DFT results

Crystal & Theory & Remark & Result & lab value \\
\hline
Nb₃Ge (111) contact on In₂Si₂O₇ (010) & r2SCAN+rVV10 with HSE06 band edges & this method failed a lab check: a barrier's change between two metals on one substrate & φBn 1.26 eV; φBp 3.52 eV & - \\
Pt (111)/single-layer PtS₂ & r2SCAN+rVV10 with HSE06 band edges & this method failed a lab check: a barrier's change between two contacts, against spectra & φBn 1.23 eV; φBp 1.42 eV & - \\
ZrB₁₂ (100) contact on Na₂S₅ (011), coincidence cell 3 & r2SCAN+rVV10 with HSE06 band edges & this method failed a lab check: a barrier's change between two metals on one substrate & φBn 1.08 eV; φBp 1.70 eV & - \\
Ag (111)/SiO₂ (100) (rutile structure) interface & r2SCAN+rVV10 with HSE06 band edges & - & φBn 2.16 eV & Ag on SiO2 (amorphous): Schottky barrier for electrons = 4.2 eV (typical value) \\
Pb (100) contact on CuCl (110), coincidence cell 2 & r2SCAN+rVV10 with HSE06 band edges & this method failed a lab check: a barrier's change between two metals on one substrate & φBn 1.34 eV; φBp 1.02 eV & - \\
K (100) contact on orthorhombic BaTiO₃ (100) & r2SCAN+rVV10 with HSE06 band edges & this method failed a lab check: a barrier's change between two metals on one substrate & φBn 0.157 eV; φBp 3.36 eV & - \\
Yb on In2AsP(110) & r2SCAN with HSE06 band edges & this method failed a lab check: a barrier's change between two contacts on one III–V crystal; this method failed a lab check: a barrier's change between two nitrides or other such compounds on Si or Ge & φBn -0.356 eV; φBp 1.11 eV & - \\
WP₂ (010) contact on MgH₂ (100), coincidence cell 2 & r2SCAN+rVV10 with HSE06 band edges & this method failed a lab check: a barrier's change between two metals on one substrate & φBn 0.780 eV; φBp 4.10 eV & - \\
Pm-3m MgAu(111) on I-42m Ag2ZnSnS4(001) & r2SCAN+rVV10 with HSE06 band edges & this method failed a lab check: a barrier's change between two metals on one substrate & φBn 0.0390 eV; φBp 1.29 eV & - \\
LaMg₂ (110) contact on tetragonal PbTiO₃ (210) & r2SCAN+rVV10 with HSE06 band edges & this method failed a lab check: a barrier's change between two metals on one substrate & φBn 0.410 eV; φBp 2.45 eV & - \\
LaSn₃ (100) contact on Ba₃In₂O₆ (001) & r2SCAN+rVV10 with HSE06 band edges & this method failed a lab check: a barrier's change between two metals on one substrate & φBn -0.242 eV; φBp 2.36 eV & - \\
V₃Sn (111) contact on TaVO₅ (010) & r2SCAN+rVV10 with HSE06 band edges & this method failed a lab check: a barrier's change between two metals on one substrate & φBn 0.0667 eV; φBp 3.43 eV & - \\
ScPd₃ (110) contact on SrMg₂As₂ (0001) & r2SCAN+rVV10 with HSE06 band edges & this method failed a lab check: a barrier's change between two metals on one substrate & φBn 1.12 eV; φBp 0.741 eV & - \\
Ti (101̄0) contact on SiC₂N₄ (100), coincidence cell 2 & r2SCAN+rVV10 with HSE06 band edges & this method failed a lab check: a barrier's change between two metals on one substrate & φBn 2.16 eV; φBp 3.41 eV & - \\
P4/mmm CoPt(001) on F-43m GaSb(100) & r2SCAN+rVV10 with HSE06 band edges & this method failed a lab check: a barrier's change between two metals on one substrate & φBn 0.641 eV; φBp -0.0268 eV & - \\
PrCd (111) contact on SiC₂N₄ (111) & r2SCAN+rVV10 with HSE06 band edges & this method failed a lab check: a barrier's change between two metals on one substrate; 4f levels left out & φBn 1.53 eV; φBp 4.03 eV & - \\
Ni₃Sn₄ (001) contact on SnF₃ (100) & r2SCAN+rVV10 with HSE06 band edges & this method failed a lab check: a barrier's change between two metals on one substrate & φBn 0.753 eV; φBp 3.22 eV & - \\
Pnnm PtGe2(110) on R-3m LiCoO2(10-14) & r2SCAN+rVV10 with HSE06 band edges & this method failed a lab check: a barrier's change between two metals on one substrate & φBn 2.07 eV; φBp 2.19 eV & - \\
BaMoO₃ (110) contact on Pb₂O₃ (100) & r2SCAN+rVV10 with HSE06 band edges & this method failed a lab check: a barrier's change between two metals on one substrate & φBn 0.0763 eV; φBp 1.91 eV & - \\
Ta₂C (0001) contact on NaMgAs (101), coincidence cell 4 & r2SCAN+rVV10 with HSE06 band edges & this method failed a lab check: a barrier's change between two metals on one substrate & φBn 0.444 eV; φBp 1.31 eV & - \\
Al (110) contact on ZnGeP₂ (101) & r2SCAN+rVV10 with HSE06 band edges & this method failed a lab check: a barrier's change between two metals on one substrate & φBn 1.02 eV; φBp 0.845 eV & - \\
Pmn21 WTe2(001) on Pnma SrH2(100) & r2SCAN+rVV10 with HSE06 band edges & this method failed a lab check: a barrier's change between two metals on one substrate & φBn 3.11 eV; φBp 1.10 eV & - \\
In (101)/single-layer ZrS₃ & r2SCAN+rVV10 with HSE06 band edges & this method failed a lab check: a barrier's change between two contacts, against spectra & φBn 0.0492 eV; φBp 1.97 eV & - \\
LuRh₂ (110) contact on InAs (110) & r2SCAN+rVV10 with HSE06 band edges & this method failed a lab check: a barrier's change between two metals on one substrate & φBn -0.281 eV; φBp 0.572 eV & - \\